When Zn2Ga3 [C2/m, monoclinic] is calculated with r2SCAN, the formation energy is 0.11 eV per atom.